With r²SCAN with HSE06 band edges, we obtain for VGe2/SiGe(100) an electron barrier height of 0.685 eV and a hole barrier height of 0.349 eV.

With a learned potential, on a structure that it relaxed and DFT didn't, we obtain for Ca1 Hf1 N2 (#166) (partner: Mg(0001), face: (0 0 1)) a work of adhesion to Mg(0001) from a machine-learning potential (structure relaxed with the potential, not with DFT) of 0.66 J m⁻².

With r²SCAN+rVV10, we obtain for Fm-3m SrO(100) on Immm Sr2PdO3(101) an interfacial work of separation of 0.870 J m⁻², a shortest interatomic distance across the interface of 2.43 angstrom and an interface dipole of 0.766 eV.

Calculations on Au/InP(110) with DFT (r2SCAN) yield a specific interface energy γi of 0.507 J m⁻².

Calculations on the Rh(001)/CaSnO3(001) interface with r²SCAN+rVV10 with HSE06 band edges yield an electron barrier height of 1.29 eV.

Calculations on Be2 Ni2 Os1 Pa1 (#65) with DFT (r2SCAN) yield an energy released on reaction with solid magnesium of 0.00 eV per Mg atom and a mass of Mg taken up in step 1 relative to initial sample mass of 0.0 %.

Calculations on the bct In(110)/wurtz-stannite AgCd2GaS4(100) interface with r²SCAN+rVV10 (remark: this method failed a lab check: work of separation) yield an interfacial work of separation of 0.805 J m⁻².

With r²SCAN+rVV10, we obtain for the Cr(110)/TaC(110) interface an interfacial work of separation of 4.60 J m⁻², a Wad (capped at 2γ_metal) of 4.60 J m⁻², a contact angle (CA) of 62.1 deg and an interlayer distance at the interface of 1.80 angstrom.

With r²SCAN+rVV10 with HSE06 band edges, we obtain for the trigonal PtSe2(0001)/cubic Li2Se(111) interface, lattice match 2 (remark: this method failed a lab check: a barrier's change between two metals on one substrate) an electron barrier height of 3.24 eV and a hole barrier height of 0.433 eV.

With r²SCAN+rVV10 with HSE06 band edges, we obtain for the hexagonal Ti(0001)/hexagonal BaAgSb(10-10) interface (remark: this method failed a lab check: a barrier's change between two metals on one substrate) an electron barrier height of 0.520 eV and a hole barrier height of -0.165 eV.

With r²SCAN+rVV10, we obtain for the face-centered cubic Au(111)/NaCl-type NaI(100) interface, lattice match 2 (remark: this method failed a lab check: work of separation) an interfacial work of separation of 0.488 J m⁻².

Calculations on Al0.125Ga0.875As0.5625Sb0.4375/In0.4375Ga0.5625As0.75Sb0.25 on InAs0.5625P0.4375(001) with HSE06 + spin-orbit coupling yield a conduction-band edge of In0.4375Ga0.5625As0.75Sb0.25 above that of Al0.125Ga0.875As0.5625Sb0.4375 of -0.351 eV, a valence-band edge of Al0.125Ga0.875As0.5625Sb0.4375 above that of In0.4375Ga0.5625As0.75Sb0.25 of 0.0845 eV, a calculated bandgap of Al0.125Ga0.875As0.5625Sb0.4375 of 0.606 eV and a calculated bandgap of In0.4375Ga0.5625As0.75Sb0.25 of 0.339 eV.